amorphous Al2O3 with 7.2 OH per nm², reaction O-[C3H9Si]* + InMe3 → O-InMe2* + [C3H9Si]Me (InMe3 = trimethylindium) at a full inhibitor layer of (dimethylamino)trimethylsilane (bound by SiMe3(NMe2) + H* → SiC3H9* + C2H7N; 2.7 per nm²), less one molecule per cell,, 1.11 nm² cell, gas at 10 Pa
functional: transition-state theory on r2SCAN+rVV10
remark: not checked against measurements; one patch of a glass that a learned potential made; the slab has a lower form; with estimated vibrations
log10 of the prefactor of the reaction from the adsorbed state in s⁻¹ (250 °C): 13.2
log10 of the rate constant of the reaction from the adsorbed state in s⁻¹ (250 °C): -20.2

Ru (0001), bare, reaction C6H9* + H2 → BuCCH + H* at a full inhibitor layer of 1-hexyne (bound by BuCCH → C6H9* + ½ H2; 6.3 per nm²), supercell area 1.57 nm², p_gas = 10 Pa
functional: transition-state theory on optB88-vdW//r2SCAN+rVV10
remark: r2SCAN+rVV10 missed its lab check on layers' densities and losses
Arrhenius activation energy of desorption of the gaseous product (250 °C): 1.50 eV
log10 of the rate constant of desorption of the gaseous product in s⁻¹ (250 °C): 6.5

a-HfO2 (6.7 OH/nm²), reaction O-H* + HfCp(NMe2)3 → O-Hf(C5H5)(NMe2)2* + HNMe2 (HfCp(NMe2)3 = (cyclopentadienyl)tris(dimethylamido)hafnium) at a full inhibitor layer of trimethoxy(phenyl)silane (bound by SiPh(OMe)3 + H* → SiC8H11O2* + CH4O; 2.5 per nm²), less one molecule per cell,, supercell area 1.19 nm², p_gas = 10 Pa
functional: transition-state theory on HSE06-D3(BJ)//r2SCAN+rVV10
remark: not checked against measurements; a surface atom is drawn up, over an unknown barrier; an unconfirmed saddle; one patch of a glass that a learned potential made; the reference layer relaxed to a lower form; the top may be a constrained point on the way into the layer; with estimated vibrations
log10 of the net rate per site in s⁻¹, ignoring competing reactions (150 °C): -9.3
log10 of the net rate per site in s⁻¹, ignoring competing reactions (250 °C): -8.4
log10 of the net rate per site in s⁻¹, ignoring competing reactions (350 °C): -7.8

0.50 ML O/W(110) in the (2×1) phase (3-fold hollow sites), reaction Hf(NMe2)4 → Hf(NMe2)3* + NMe2* (Hf(NMe2)4 = tetrakis(dimethylamido)hafnium) at a full inhibitor layer of aniline (bound by aniline → C6H6N* + ½ H2; 3.5 per nm²), supercell area 1.70 nm², p_gas = 10 Pa
functional: transition-state theory on optB88-vdW//r2SCAN+rVV10
remark: not checked against measurements; from a constrained structure, not a true saddle; the inhibitors move aside, over an unknown barrier; the product can fall back, so it assumes a further step that takes 1 s; with estimated vibrations
log10 of the net rate per site in s⁻¹, ignoring competing reactions (150 °C): -28.7
log10 of the net rate per site in s⁻¹, ignoring competing reactions (250 °C): -26.7
log10 of the net rate per site in s⁻¹, ignoring competing reactions (350 °C): -25.7